Calculations on AlB2-type yttrium diboride in P6/mmm (-3.6% biaxial strain in the (0001) plane) with PBEsol yield an ε_⊥ (normal to the (0001) plane) of 1.980 %.
Calculations on NiAs-type SnCu (-2.4% biaxial strain in the (0001) plane) with PBEsol yield an ε_⊥ (normal to the (0001) plane) of 1.776 %.
With PBEsol, we obtain for alpha-quartz silicon dioxide in P3121 (+1% biaxial strain in the (0001) plane) an ε_⊥ (normal to the (0001) plane) of -0.118 %.
With PBEsol, we obtain for B2NP in P3m1 (+1.5% biaxial strain in the (0001) plane) an ε_⊥ (normal to the (0001) plane) of -0.263 %.
With PBEsol, we obtain for GaBPSb in P3m1 (+3% biaxial strain in the (0001) plane) an ε_⊥ (normal to the (0001) plane) of -0.606 %.
With PBEsol, we obtain for wurtzite zinc(II) oxide (-0.5% biaxial strain in the (0001) plane) an ε_⊥ (normal to the (0001) plane) of 0.519 %.
With PBEsol, we obtain for hexagonal La2O3 in P-3m1 (-2.4% biaxial strain in the (0001) plane) an ε_⊥ (normal to the (0001) plane) of 3.076 %.
With PBEsol, we obtain for Ti2AlC MAX phase in P63/mmc (-0.75% biaxial strain in the (0001) plane) an ε_⊥ (normal to the (0001) plane) of 0.349 %.
Calculations on rhombohedral Sb in R-3m (+2% biaxial strain in the (0001) plane) with PBEsol yield an ε_⊥ (normal to the (0001) plane) of -2.040 %.
With PBEsol, we obtain for beta-molybdenum diboride in R-3m (+1.5% biaxial strain in the (0001) plane) an ε_⊥ (normal to the (0001) plane) of -0.742 %.
Calculations on HfSiC2 in P3m1 (-0.8% biaxial strain in the (0001) plane) with PBEsol yield an ε_⊥ (normal to the (0001) plane) of 0.869 %.
With r2SCAN, we obtain for SrHgO2 in R-3m (-1.5% biaxial strain in the (0001) plane) an ε_⊥ (normal to the (0001) plane) of 0.794 %.